Simulation summary

MgAg3 (space group I4/mmm)
functional: r2SCAN
CIELAB lightness: 96
CIELAB a*: -6
CIELAB yellow-blue coordinate b*: 30
C* (CIELAB color): 31

ThRe4Si2 (space group Pnnm)
functional: r2SCAN
CIELAB lightness: 76
CIELAB a*: 0.00
CIELAB yellow-blue coordinate b*: -3
C* (CIELAB color): 3

SrLaTeSe (space group R3m)
functional: r2SCAN+rVV10
CIELAB lightness: 42
CIELAB a*: 6
CIELAB yellow-blue coordinate b*: -9
C* (CIELAB color): 11

Sr4Ta3O10 (space group I4/mmm)
functional: r2SCAN
CIELAB lightness: 59
CIELAB a*: 35
CIELAB yellow-blue coordinate b*: 66
C* (CIELAB color): 75

ScNbZn6 (space group P4/mmm)
functional: r2SCAN
CIELAB lightness: 74
CIELAB a*: 8
CIELAB yellow-blue coordinate b*: 6
C* (CIELAB color): 10

PdAu2Ga4 (space group C2/m)
functional: r2SCAN
CIELAB lightness: 85
CIELAB a*: 3
CIELAB yellow-blue coordinate b*: 3
C* (CIELAB color): 4

Mg4Rh5In (space group P4/mmm)
functional: r2SCAN
CIELAB lightness: 78
CIELAB a*: 2
CIELAB yellow-blue coordinate b*: 3
C* (CIELAB color): 3

Hf3Pd4In (space group P4/mmm)
functional: r2SCAN
CIELAB lightness: 69
CIELAB a*: 5
CIELAB yellow-blue coordinate b*: 7
C* (CIELAB color): 9

Sr2Cu3AgP4 (space group P-4m2)
functional: r2SCAN
CIELAB lightness: 60
CIELAB a*: 12
CIELAB yellow-blue coordinate b*: -7
C* (CIELAB color): 14

PdPt3Ge2 (space group Pmc21)
functional: r2SCAN
CIELAB lightness: 78
CIELAB a*: 0.00
CIELAB yellow-blue coordinate b*: 4
C* (CIELAB color): 4

TiTaNiAu (space group P4mm)
functional: r2SCAN
CIELAB lightness: 80
CIELAB a*: 0.00
CIELAB yellow-blue coordinate b*: 0.00
C* (CIELAB color): 0.00

Ca2RhZn3 (space group R-3m)
functional: r2SCAN
CIELAB lightness: 82
CIELAB a*: 0.00
CIELAB yellow-blue coordinate b*: 4
C* (CIELAB color): 4

YCu2GaAl (space group Imm2)
functional: r2SCAN
CIELAB lightness: 73
CIELAB a*: 11
CIELAB yellow-blue coordinate b*: 4
C* (CIELAB color): 12

Y3Pd2Au (space group Cmmm)
functional: r2SCAN
CIELAB lightness: 74
CIELAB a*: 3
CIELAB yellow-blue coordinate b*: 18
C* (CIELAB color): 19

SrZn2 (space group P6/mmm)
functional: r2SCAN
CIELAB lightness: 85
CIELAB a*: 1
CIELAB yellow-blue coordinate b*: 2
C* (CIELAB color): 2

YMg2Rh3 (space group P-3m1)
functional: r2SCAN
CIELAB lightness: 80
CIELAB a*: -2
CIELAB yellow-blue coordinate b*: 5
C* (CIELAB color): 6

Pt6ZnIn (space group P4/mmm)
functional: r2SCAN
CIELAB lightness: 86
CIELAB a*: -7
CIELAB yellow-blue coordinate b*: 6
C* (CIELAB color): 9

TiCoIn (space group P-62m)
functional: r2SCAN
CIELAB lightness: 81
CIELAB a*: -1
CIELAB yellow-blue coordinate b*: 0.00
C* (CIELAB color): 1

MgNiCu4Zn2 (space group P4/mmm)
functional: r2SCAN
CIELAB lightness: 85
CIELAB a*: 0.00
CIELAB yellow-blue coordinate b*: 9
C* (CIELAB color): 9

NiPdGa (space group P4/nmm)
functional: r2SCAN
CIELAB lightness: 76
CIELAB a*: 3
CIELAB yellow-blue coordinate b*: 2
C* (CIELAB color): 3

CoNiCuAl (space group F-43m)
functional: r2SCAN
CIELAB lightness: 83
CIELAB a*: 0.00
CIELAB yellow-blue coordinate b*: 9
C* (CIELAB color): 9

Y2AuAl6Ge4 (space group R-3m)
functional: r2SCAN
CIELAB lightness: 75
CIELAB a*: 0.00
CIELAB yellow-blue coordinate b*: 2
C* (CIELAB color): 2

ScHfGa2 (space group Amm2)
functional: r2SCAN
CIELAB lightness: 74
CIELAB a*: -4
CIELAB yellow-blue coordinate b*: 12
C* (CIELAB color): 12

MoCrCoIr (space group Pmmm)
functional: r2SCAN
CIELAB lightness: 85
CIELAB a*: -1
CIELAB yellow-blue coordinate b*: 0.00
C* (CIELAB color): 1